DFT results

DFT-PBEsol run on bixbyite In2O3 [Ia-3], Li on In's site, C2-symmetric In site, charge -2 (remark: rough, as an atom is too loosely held to be harmonic) finished: harmonic lithium–oxygen stretch constant for the 2 closest oxygen atoms = 0.4 eV/Å², spring constant for stretching between lithium and the 3rd to 4th closest oxygen atoms = -0.7 eV/Å², k_stretch(Li–O) for the 5th–6th nearest O = -0.8 eV/Å²
LAK on r2SCAN geometries run on low-density amorphous InGaZnO₄ (5.53 g/cm³), Ga atom (bonded to 4 O; 3.01 Å from the defect) at interstitial H (charge -1; as a hydroxyl; nearest metals Ga at 2.3 Å, Ga at 2.4 Å, Ga at 3.0 Å, Ga at 3.0 Å and Ga at 3.1 Å) (remark: such values missed their lab check; a learned potential made the glass; metals trap two of the electrons, and in HSE06 such forms are almost never as stable as charge +1; includes a lasting rearrangement of the glass) finished: NQCC C_Q for Ga-71 = -14.1 MHz
RPBE on rescaled r2SCAN geometries run on cubic Nb [#229], isolated [110] nanowire with a diameter of 0.45 nm, made, 4 atoms/cell (remark: not checked against measurements; run without spin, though it may be magnetic) finished: per-atom excess energy E_exc vs. bulk (0 K) = 2.292 eV atom⁻¹, excess energy per unit nominal surface area at 0 K = 2.21 J m-2
ωB97M-V with measured sublimation enthalpies and rev-vdW-DF2's formation energy of the solid run on reaction Ta(CH3)3Cl2(g) + 4 [Al(CH3)2Cl]2(g) → Al3Ta(s) + 5 Al(CH3)Cl2(g) + 14 CH3(g) (remark: this method missed its lab check) finished: reaction enthalpy at 298 K = 27.86 eV
r2SCAN+rVV10 in VASP run on SiH₄ adsorbed on the clean In₀.₅Ga₀.₅As(110) surface, molecularly adsorbed at 0.69 per nm² (remark: this method missed its lab check; the alloy is an ordered stand-in) finished: adsorbate binding energy E_b (more negative = stronger binding) = -0.35 eV
HSE06 ΔSCF on r2SCAN+rVV10 geometries run on pristine (0001) facet of α-phase Al₂O₃, surface Al atom (bonded to 3 O, and to Cl of the adsorbate; 0.3 Å above the adsorbate-free surface's top heavy atom; one of 3 alike) beside intact adsorbed TaCl5, θ = 0.73 nm⁻² (remark: its lab check passed, but had no case like this) finished: ΔE_B(Al 2p3/2) relative to the substrate line = 0.30 eV
r2SCAN+rVV10 run on SiMe3(NMe2) adsorbed on GaN(0001), with OH on three in four of the top Ga atoms and H2O on the rest, coverage 0.95 per nm², intact (remark: the slab has an unscreened polarization field; the surface is metastable, as it has a lower form; at best metastable, as a reacted form is lower in r2SCAN+rVV10) finished: Bader net charge on the adsorbed molecule or its fragments = 0.05 e, vacuum level shift upon adsorption = -0.42 eV
transition-state theory on ωB97M-V//r2SCAN+rVV10 run on bare α-MoO3(010), ligand transfer O* + SOCl2 → O-SOCl* + Cl*, which hands Cl to a top Mo atom (originally bonded to 6 O), 1.29 nm² cell (remark: not checked against measurements; a lower path may exist; the slab may be too thin) finished: log10 of the rate per vacant site in s⁻¹ for barrier crossing from the gas phase, 1 Torr and 150 °C = -23.2, log10 of the rate per vacant site in s⁻¹ for barrier crossing from the gas phase, 1 Torr and 250 °C = -18.7, log10 of the rate per vacant site in s⁻¹ for barrier crossing from the gas phase, 1 Torr and 350 °C = -15.6, lg(k/s⁻¹) at 150 °C, reactant already adsorbed = -14.7, lg(k/s⁻¹) at 250 °C, reactant already adsorbed = -9.7, lg(k/s⁻¹) at 350 °C, reactant already adsorbed = -6.3
r2SCAN+rVV10 run on Cu_5 cluster adsorbed on Pt(111), unreacted on the surface (remark: this method missed its lab check; the program warned about an electronic state) finished: energy of the heaped or upright form less the flat-lying form = 0.91 eV
scalar-relativistic Hartree-Fock run on isolated neutral Ca–Pd diatomic system, lowest state found, E(AB) − E(A) − E(B) (remark: not checked against measurements) finished: pair potential V(r) at r = 0.25 Å = 9583.6 eV, pair potential V(r) at r = 0.3 Å = 6403.3 eV, pair potential V(r) at r = 0.35 Å = 4321.4 eV, pair potential V(r) at r = 0.4 Å = 3017.0 eV, pair potential V(r) at r = 0.45 Å = 2178.8 eV, pair potential V(r) at r = 0.5 Å = 1612.0 eV
PBEsol on HSE06 geometries run on Si2N2O [Cmc21], N on O's site, charge +1, spin 1, about Cs symmetry, nucleus: Si with 4 N at 1.69 to 1.77 Å, 1.77 Å from the atom with the most spin, mean of 2 alike (remark: HSE06, which gave the structure, may spread the hole too far; the isotropic part lacks core polarization) finished: isotropic hyperfine interaction with the ²⁹Si nucleus = 18.7 MHz, ²⁹Si anisotropic HFCC A_aniso (A∥ = A_iso + 2A_aniso) = -0.32 MHz
DD-PBE0 on HSE06 geometries run on 4H-SiC [P63mc], Al on Si's site next to interstitial H, 4H polytype, charge -1, spin 1/2, on the quasi-cubic site of Si, about Cs symmetry, nucleus: Si with 4 C at 1.88 to 1.89 Å, 3.98 Å from the atom with the most spin (remark: this charge is never the stable one; the isotropic part lacks core polarization) finished: isotropic hyperfine interaction with the ²⁹Si nucleus = -30.7 MHz, ²⁹Si anisotropic HFCC A_aniso (A∥ = A_iso + 2A_aniso) = -2.93 MHz
HSE06 on r2SCAN+rVV10 geometries run on tetragonal (P42/nmc) ZrO2 with Ce on 6.25% of the cation sites, clamped to the polar phase's (001) plane at -3% biaxial strain, in its own lowest orientation, one quasi-random Zr30Ce2O64 cell (remark: the same calculation in r2SCAN+rVV10 missed its lab check) finished: energy above the polar Pca2_1 film = -17.1 meV per formula unit
PBEsol ΔSCF on r2SCAN+rVV10 geometries run on clean (110) surface of tungsten, Mo atom (in Cl2MoO; bonded to O and 2 Cl, and to 2 W of the surface) of the adsorbed product of the step MoO2Cl2 → MoOCl2* + O*, θ = 0.88 nm⁻² (remark: its lab check passed, but had no case like this; its calibration, in a metal, may not carry over; the product may have lower forms; less sure for a transition metal in a compound) finished: Mo 3d5/2 core-electron binding energy (CEBE) from E_F on a scale anchored to one measured line = 227.92 eV
DFT-HSE06 run on α-quartz SiO₂, B dopant on a Si site, charge 0, spin 1/2, about C1 symmetry, nucleus: Si with 4 O at 1.60 to 1.66 Å, 1.66 Å from the atom with the most spin finished: atomic spin population (Voronoi partitioning) = -0.002 electrons, s contribution to the site's PAW-sphere spin magnetisation = -0.005 electrons, p-orbital spin population in the atom's PAW sphere = -0.009 electrons, d-orbital spin population in the atom's PAW sphere = 0.004 electrons
PBE0-D3(BJ)/SMD//B3LYP-D4 with 12 explicit outer waters run on aqueous half-reaction [Ce(HO2)2(H2O)5]²⁺ + e⁻ ⇌ [Ce(HO2)2(H2O)5]⁺, ligand, in any protonation state: peroxide (remark: the method's mean absolute error on like measurements is 0.19 V) finished: E° vs SHE = 1.10 V
r2SCAN with a full core hole run on In-Zn-O in the amorphous phase (In:Zn at. ratio 1:1), O atom (neighbours Zn at 2.07 Å (which has 4 O), In at 2.13 Å (5 O), In at 2.14 Å (5 O), In at 2.14 Å (5 O); 2.26 Å from the defect) at an O vacancy (charge +2; the missing O was bonded to 4 In; nearest metals In at 2.3 Å, In at 2.3 Å, In at 2.3 Å, In at 2.5 Å and In at 3.3 Å), broadened by 1 eV, energy scale aligned to the experimental peak of ZnO (remark: not checked against measurements; a learned potential made the glass; the structure isn't a minimum in HSE06; includes a lasting rearrangement of the glass) finished: O K-edge absorption intensity at the top of peak 1 of 2 (as a cross section) = 1.06 Mb, X-ray absorption cross-section σ at the 2nd of 2 O K-edge peaks = 0.71 Mb
DFT-PBEsol run on monoclinic Hf₀.₅Zr₀.₅O₂ (P21/c) alloyed with Te at 6.25% of the metal sites, zero pressure, one Hf₁₅Zr₁₅Te₂O₆₄ SQS (remark: not checked against measurements) finished: energy difference from the polar Pca2_1 phase, E − E(Pca2_1) = -56.7 meV per formula unit
LAK on r2SCAN geometries run on amorphous In-Ga-Zn oxide (In:Ga:Zn = 5:1:6), O atom (bonded to 3 In and 1 Zn; 3.02 Å from the defect) at an O vacancy holding two H (charge +2; as one H on metal and a hydroxyl; the missing O was bonded to 2 In and 1 Ga; nearest metals Ga at 1.7 Å, In at 2.1 Å, Zn at 3.2 Å, In at 3.3 Å and Zn at 3.4 Å) (remark: such values missed their lab check; a learned potential made the glass; the sign means little, as η is near 1) finished: NQCC C_Q for ¹⁷O = 2.54 MHz
rev-vdW-DF2 run on the reaction MoO(NH3)Cl4* → MoO(NH2)Cl4* + H* on Mo/N-terminated β-Mo2N(001) (remark: this method missed its lab check; a much lower path may exist) finished: activation energy (E_a) relative to the adsorbed reactant state = 2.08 eV
r2SCAN+rVV10 run on Ni grown pseudomorphically on TiN(111), with O filling all sites of the next N layer, 2 atomic layers (remark: an idealized termination) finished: workfunction = 4.15 eV, minimum first-layer–substrate O distance = 1.92 Å, Bader charge per atom in the first layer = 0.27 e, layer-resolved Hirshfeld spin moment per atom of the top layer, absolute value = 0.93 Bohr magnetons, surface-layer d-band centre with respect to the Fermi level = -1.73 eV
HSE06+rVV10 on r2SCAN+rVV10 geometries run on K adatom on a free-standing 1H-MoS₂ monolayer with a V_S2 column vacancy (top and bottom S of the same column missing), adsorption site, 79-atom periodic sheet finished: HOMO energy relative to the vacuum level on the atom's side = -4.97 eV, lowest unoccupied eigenvalue aligned to the electrostatic vacuum potential on the atom's side = -3.77 eV
optB88-vdW//rev-vdW-DF2 run on the reaction CH3C* → CH2C* + H* on Si/Ti-terminated C54-TiSi2(131) (axes a < b < c) (remark: not checked against measurements) finished: energy change of the surface reaction, each species adsorbed on its own = 0.16 eV
r2SCAN with half a core hole run on a-InGaZnO (In:Ga:Zn = 1:2:1), O atom (neighbours Ga at 1.88 Å (which has 4 O), Ga at 1.94 Å (4 O), In at 2.16 Å (5 O), Zn at 2.29 Å (4 O); 2.33 Å from the defect) at an O vacancy (charge +2; the missing O was bonded to 2 Ga and 1 Zn; nearest metals Zn at 2.2 Å, Ga at 2.3 Å, Ga at 2.3 Å, Ga at 3.0 Å and Ga at 3.2 Å), broadened by 1 eV, energy scale aligned to the experimental peak of ZnO (remark: not checked against measurements; a learned potential made the glass) finished: O K-edge absorption intensity at the top of peak 1 of 2 (as a cross section) = 1.45 Mb, X-ray absorption cross-section σ at the 2nd of 2 O K-edge peaks = 1.32 Mb